We ran HSE on O-site vacancy in a low-density amorphous InGaZnO4 model (5.53 g/cm³) (number of atoms: 168, sample index: 1, Fermi level: CBM, reference: ½O2) (remark: a learned potential made the glass; not checked against measurements) and found that its formation energy at the most stable site (charge +2) is 2.44 eV and its formation energy at the most stable site (charge 0) is 2.55 eV.